Calculations on the reaction O-Co(C5H5)* + HCOOH → O-Co(O2CH)* + CpH (co-reactant's ligand exchange; following O-H* + CoCp2 → O-Co(C5H5)* + CpH; the grafted Co is bonded to one O and one OH of the surface) on α-cristobalite SiO2(101) surface with a single-silanol density of 4.9 nm⁻² (surface supercell of 1.63 nm²) with transition-state theory on HSE06-D3(BJ)//r²SCAN+rVV10 (remark: r2SCAN+rVV10 missed its lab check on barriers; a lower path may exist; a spin crossing wasn't calculated; its electronic state is in doubt; the reference surface isn't in its lowest form) yield a log10 r (r in s⁻¹ per free site), from the gas phase at 1 Torr and 400 °C of 4.5, a common logarithm of the rate constant in s⁻¹ for the adsorbed reactant to cross the barrier at 100 °C of 9.6, a common logarithm of the rate constant in s⁻¹ for the adsorbed reactant to cross the barrier at 200 °C of 10.4, a common logarithm of the rate constant in s⁻¹ for the adsorbed reactant to cross the barrier at 300 °C of 11.0 and a common logarithm of the rate constant in s⁻¹ for the adsorbed reactant to cross the barrier at 400 °C of 11.4.